Simulation summary

At the r2SCAN+rVV10 level, BaCu2SnSe3S in P1 shows an elastic constant C24 of 1.7 GPa, an elastic constant C25 of 6.7 GPa, an elastic constant C26 of 10.1 GPa, an elastic constant C34 of -1.0 GPa, an elastic constant C35 of 10.2 GPa and an elastic constant C36 of 1.4 GPa.
At the r2SCAN meta-GGA level, ScAu2Zn2Ga2 intermetallic in R-3m shows an elastic constant C11 of 187 GPa, an elastic constant C12 of 93.5 GPa, an elastic constant C13 of 64.8 GPa, an elastic constant C33 of 143 GPa, an elastic constant C44 of 16.6 GPa and an elastic constant C14 of -6.3 GPa.
At the r2SCAN meta-GGA level, LiGe2N3 in Cmc21 shows an elastic constant C11 of 271 GPa, an elastic constant C12 of 74.2 GPa, an elastic constant C13 of 66.2 GPa, an elastic constant C22 of 249 GPa, an elastic constant C23 of 54.6 GPa and an elastic constant C33 of 317 GPa.
According to r2SCAN meta-GGA, silver tin selenide (Ag4SnSe5) in I4/m has an elastic constant C16 of 9.9 GPa.